Calculated properties

With SevenNet-0 (machine-learned potential), we obtain for tetragonal AgLiCuS$_2$ (I$\bar{4}$m2, tetragonal) a formation energy per atom of -0.30 eV per atom. With PBE, we obtain for orthorhombic CrTaO$_4$ (Cmmm, orthorhombic) a formation energy per atom of -2.46 eV per atom. Calculations on orthorhombic CaPt$_3$O$_6$ (Cmmm, orthorhombic) with rev-vdW-DF2 (remark: doubtful: it includes the strain energy of another functional's geometry) yield a formation energy per atom of -1.25 eV per atom. With TPSS, we obtain for InGa3P4 (R3m) (remark: doubtful: it includes the strain energy of another functional's geometry) a formation energy per atom of -0.33 eV per atom.